Computed values

With r2SCAN, we obtain for a threefold-coordinated C atom on a top-layer Si site (three C neighbors, one dangling bond) near the polar 4H-SiC/SiO2 interface in model 4 (0.9 Å into the 4H-SiC from interface 1, the Si face, (0001), of 4H-SiC against SiO2, total charge -1, reaction: C-H + H in a bond of the channel → bare C + H2) (remark: one path at one site in one model; the bonds that change differ from those named; the same calculation in HSE06 missed its lab check) an energy of the initial state relative to the neutral dangling bond alone, H2 in the gas and an electron at the conduction edge of 4H-SiC of -0.81 eV, an energy of the transition state relative to the neutral dangling bond alone, H2 in the gas and an electron at the conduction edge of 4H-SiC of 0.85 eV and an energy of the final state relative to the neutral dangling bond alone, H2 in the gas and an electron at the conduction edge of 4H-SiC of 0.35 eV. Calculations on rutile TiO2 ((110) film strained 25% of the way to the lattice of IrO2, space group Cmm2, the ideal rutile cell's axes a ≤ b, single domain at 0 K and fixed strain) with PBEsol (remark: the same calculation in r2SCAN+rVV10 missed its lab check; functionals disagree on whether it's polar; the cell is polar, so this may be a frozen ferroelectric's response; undoped rutile TiO2 comes out much too soft) yield a permittivity between fields of ±1 MV/cm (normal to the film) of 285, a polarization induced by 1 MV/cm (normal to the film) of 25.15 μC/cm² and an energy density stored at 1 MV/cm (normal to the film) of 12.42 J/cm³.